compound  symmetry  method  result
Ca₂MnNi₃Ge₄  #115  r2SCAN meta-GGA  average Bader charge of Ca 1.39 e; average Bader charge of Mn 0.51 e; average Bader charge of Ni -0.46 e; average Bader charge of Ge -0.48 e
BaCa₂CdS₄  #63  r2SCAN+rVV10  average Bader charge of Ba 1.50 e; average Bader charge of Ca 1.53 e; average Bader charge of Cd 0.81 e; average Bader charge of S -1.34 e
Ag₆Ga₃Al₂  #166  r2SCAN meta-GGA  average Bader charge of Ag -0.33 e; average Bader charge of Ga 0.12 e; average Bader charge of Al 0.79 e
Y₃Pt₂Si₂  #63  r2SCAN meta-GGA  average Bader charge of Y 1.67 e; average Bader charge of Pt -2.07 e; average Bader charge of Si -0.44 e
SrAg₂Sn₂  #139  r2SCAN meta-GGA  average Bader charge of Sr 1.43 e; average Bader charge of Ag -0.63 e; average Bader charge of Sn -0.09 e
BaNiCuGa  #160  r2SCAN meta-GGA  average Bader charge of Ba 1.16 e; average Bader charge of Ni -0.56 e; average Bader charge of Cu -0.41 e; average Bader charge of Ga -0.19 e
TiNi₂Cu₂  #71  r2SCAN meta-GGA  average Bader charge of Ti 1.40 e; average Bader charge of Ni -0.63 e; average Bader charge of Cu -0.07 e
Ce₂NpHfN₆  #14  r2SCAN meta-GGA  average Bader charge of Ce 2.08 e; average Bader charge of Np 2.35 e; average Bader charge of Hf 2.43 e; average Bader charge of N -1.49 e